Computed values

Task: estimate the LAK on r2SCAN geometries result for a Zn atom (bonded to 4 O; 2.46 Å from the defect) at an O vacancy (charge +2; the missing O was bonded to 1 In, 1 Ga and 2 Zn; nearest metals In at 2.2 Å, Ga at 2.4 Å, Zn at 2.4 Å, Zn at 2.5 Å and In at 3.6 Å) in a-InGaZnO<sub>4</sub> (cooling rate 270 K/ps) (remark: such values missed their lab check; a learned potential made the glass).
Answer: C_Q(⁶⁷Zn) 43.4 MHz